Simulation summary

When an O atom (neighbours Ga at 1.97 Å (which has 4 O), Zn at 1.98 Å (3 O), Zn at 1.99 Å (4 O), Zn at 2.09 Å (3 O); 2.62 Å from the defect) at an O vacancy holding one H (charge +1; as H on metal; the missing O was bonded to 1 Ga and 3 Zn; nearest metals Ga at 1.8 Å, Zn at 2.0 Å, Zn at 2.5 Å, Zn at 2.7 Å and Ga at 3.2 Å) in amorphous Ga-Zn-O with Ga:Zn = 1:5 is calculated with DFT-r2SCAN (remark: such values missed their lab check; a learned potential made the glass), the nuclear quadrupole coupling constant C_Q of ¹⁷O is 3.36 MHz and the EFG asymmetry parameter η is 0.50.

When a Cl atom (bonded to Sn, and to Ti of the surface; one of 4 alike) of intact adsorbed SnCl4 on pristine TiN (100) facet (coverage 0.86 per nm²) is calculated with r2SCAN on r2SCAN+rVV10 geometries, the initial-state Bader charge of Cl (no core hole) is -0.69 e, the final-state Bader charge of Cl, including the core-hole charge is -0.03 e and the Bader electrons gained by the adsorbate upon core-hole creation (overestimates the charge transfer) is 0.42.

We ran DFT-HSE06 on a Si dangling bond (backed by three Si) with N in place of the Si near the interface of Si2N2O on Si(001) (1.0 Å into the Si from interface 2) (remark: one site in one model; not checked against measurements) and found that its passivation reaction energy (negative if exothermic) exchanging atoms with N2 molecules and Si (Fermi level at mid-gap of Si) is 0.25 eV.

When Hf-site Ca complexed with O-site F in monoclinic HfO2 in P2_1/c, no. 14 (charge 0, spin 1/2, on the O site with 3 Hf at a mean 2.08 Å, about C1 symmetry, nucleus: O with 2 Hf at 2.04 to 2.12 Å, 1 O at 2.13 Å and 1 Ca at 2.35 Å, with the most spin) is calculated with DFT-HSE06 (remark: this charge is never the stable one), the principal component of A(¹⁷O) with the smallest absolute value is 49.7 MHz, the intermediate-magnitude principal value of the ¹⁷O hyperfine tensor is 51.5 MHz, the ¹⁷O A-tensor eigenvalue of largest magnitude is -242 MHz and the core-polarisation term of the isotropic ¹⁷O HFCC is 83.6 MHz.

We ran HSE06 on r2SCAN geometries on Mg_Si at the C-core 30° Shockley partial in the basal plane of hexagonal SiC in P6_3mc, no. 186 (4H polytype, Burgers vector 1/3⟨1-100⟩, line along ⟨11-20⟩, glide plane (0001), core structure: glide set, with its core atoms paired along the line, one defect per 12.3 Å of line) (remark: not checked against measurements) and found that its equilibrium charge state q at the dislocation core for EF = E_VBM + Eg/2 is -1 e, its equilibrium charge state q in the bulk for EF = E_VBM + Eg/2 is -2 e, its ε(0/-1) − E_VBM,bulk at the core is 0.88 eV, its ε(-1/-2) − E_VBM,bulk at the core is 1.84 eV, its charge transition level ε(+1/0) in the bulk, relative to the VBM is 0.32 eV and its charge transition level ε(0/-1) in the bulk, relative to the VBM is 0.68 eV.

When rock-salt MgO with 1 Al for Mg and 1 Li for Mg in 16 formula units (lowest arrangement found, stress-free, space group I4/mmm, pseudocubic axes a ≤ b ≤ c, single domain at 0 K and fixed strain) is calculated with DFT (LDA) (remark: not checked against measurements; r2SCAN+rVV10 misses the rise in permittivity seen in real (Be,Mg)O films), the large-signal permittivity along b over ±1 MV/cm is 10.1, the field-induced polarization along b at 1 MV/cm is 0.81 μC/cm2 and the stored energy density at 1 MV/cm along the b axis is 0.40 J/cm³.

We ran HSE06 on r2SCAN geometries on a Zn atom (neighbours O at 1.98, 2.02, 2.04 and 2.25 Å; H at 1.85 Å; nearest metal In at 3.09 Å; 1.85 Å from the defect) at an O vacancy holding one H (charge -1; as H on metal; the missing O was bonded to 2 In and 1 Zn; nearest metals In at 1.7 Å, Zn at 1.8 Å, In at 2.6 Å, Zn at 2.8 Å and In at 3.0 Å) in amorphous In-Zn-O with In:Zn = 1:5 (remark: such values missed their lab check; a learned potential made the glass; it may ionize in a larger cell; metals trap two of the electrons, and in HSE06 such forms are almost never as stable as charge +1) and found that its C_Q (e²qQ/h) of ⁶⁷Zn is 9.9 MHz and its EFG asymmetry parameter η is 0.16.

We ran DFT-r2SCAN on Ti substituting for Co at the Σ3 (112)[1-10] symmetric tilt grain boundary in fluorite CoSi2 (substituting on the most open Co site, one solute atom per 1.04 nm²) (remark: not checked against measurements) and found that its segregation energy from its most stable form, off the lattice sites beside an empty Co site, in bulk CoSi2 (negative if bound) is -0.11 eV.